First-principles data

AlCl adsorbed on Al/Ru-terminated RuAl(110) | rev-vdW-DF2 | ZPE change on adsorption: 0.05 eV | total net Bader charge summed over the adsorbate atoms: 0.88 e | adsorbate-induced work function change, one adsorbate per 1.01 nm²: 0.46 eV | highest harmonic vibrational frequency of the adsorbate: 554 cm^-1
adsorbed CH₃OH on Hf/N-terminated HfN(100) | rev-vdW-DF2 | ZPE change on adsorption: 0.05 eV | total net Bader charge summed over the adsorbate atoms: -0.08 e | adsorbate-induced work function change, one adsorbate per 1.03 nm²: -0.35 eV | highest harmonic vibrational frequency of the adsorbate: 3435 cm^-1
AlH₃(N(CH₃)₃) surface species on Al-terminated Ni₂Al₃(101̄1) | rev-vdW-DF2 | ZPE change on adsorption: 0.08 eV | total net Bader charge summed over the adsorbate atoms: -0.78 e | adsorbate-induced work function change, one adsorbate per 1.21 nm²: -1.24 eV | highest harmonic vibrational frequency of the adsorbate: 3045 cm^-1
Al(C₂H₅)₃ adsorbed on θ-CuAl₂(101) (Al/Cu-terminated) | rev-vdW-DF2 (remark: some starts fell apart, so it may be short-lived) | ZPE change on adsorption: 0.01 eV | total net Bader charge summed over the adsorbate atoms: -0.19 e | adsorbate-induced work function change, one adsorbate per 1.41 nm²: -0.27 eV | highest harmonic vibrational frequency of the adsorbate: 2997 cm^-1
CH₃Cl on the Mo/Si-terminated (110) surface of tetragonal MoSi₂ | rev-vdW-DF2 | ZPE change on adsorption: 0.03 eV | total net Bader charge summed over the adsorbate atoms: -0.02 e | adsorbate-induced work function change, one adsorbate per 1.25 nm²: -0.55 eV | highest harmonic vibrational frequency of the adsorbate: 3087 cm^-1
BH₂Cl adsorbed on the Rh(100) surface | rev-vdW-DF2 (remark: some starts fell apart, so it may be short-lived) | ZPE change on adsorption: -0.01 eV | total net Bader charge summed over the adsorbate atoms: -0.18 e | adsorbate-induced work function change, one adsorbate per 1.16 nm²: -0.10 eV | highest harmonic vibrational frequency of the adsorbate: 2496 cm^-1
Al(C2H5)2F adsorbed on Al-terminated NiAl(100) | rev-vdW-DF2 (remark: some starts fell apart, so it may be short-lived) | ZPE change on adsorption: 0 eV | total net Bader charge summed over the adsorbate atoms: -0.98 e | adsorbate-induced work function change, one adsorbate per 1.0 nm²: -0.21 eV | highest harmonic vibrational frequency of the adsorbate: 3005 cm^-1
H2O adsorbed on Al-terminated D023-ZrAl3(110) | rev-vdW-DF2 | ZPE change on adsorption: 0.07 eV | total net Bader charge summed over the adsorbate atoms: -0.11 e | adsorbate-induced work function change, one adsorbate per 1.47 nm²: -0.34 eV | highest harmonic vibrational frequency of the adsorbate: 3579 cm^-1
Co(tmeda)Cl2 adsorbed on Si-terminated CoSi2(111), tmeda: tetramethylethylenediamine | rev-vdW-DF2 (remark: some starts fell apart, so it may be short-lived) | ZPE change on adsorption: 0.02 eV | total net Bader charge summed over the adsorbate atoms: -0.73 e | adsorbate-induced work function change, one adsorbate per 1.49 nm²: -1.34 eV
Hacac adsorbed on Al/Cu-terminated η2-CuAl(001) (axes b < c < a), Hacac: acetylacetone (enol) | rev-vdW-DF2 | ZPE change on adsorption: 0.01 eV | total net Bader charge summed over the adsorbate atoms: -1.62 e | adsorbate-induced work function change, one adsorbate per 1.23 nm²: -0.19 eV | highest harmonic vibrational frequency of the adsorbate: 3074 cm^-1